Computed values

- Sr9Cu6Hf7O20S6 (space group P2/m), element: Cu, temperature: 600, vacancies: 0: PET-MAD corrected by r2SCAN+U, by classical dynamics log10 tracer self-diffusion coefficient of copper at 600 K with no defects introduced (DFT-corrected force-field MD, value or upper bound) -5.40 cm²/s, log₁₀ σ_Cu (ionic, 600 K, perfect crystal, MD with DFT-corrected potential, value or upper limit) -0.75 S/cm, activation energy for Cu diffusion in the perfect crystal from MD with a DFT-corrected potential 0.20 eV